Crystal & Space group & Functional & Mean atomic volume [Å^3/atom] \\
\hline
Pt$_5$CuP & P4/mmm, no. 123 & r²SCAN & 15 \\
Ag$_3$SeO$_3$F$_3$ & R3, no. 146 & GGA-PBEsol & 14 \\